Simulation summary

GGA-PBE run on LuYTa2O8 in No. 3 finished: cell volume per atom = 12.4 Å3/atom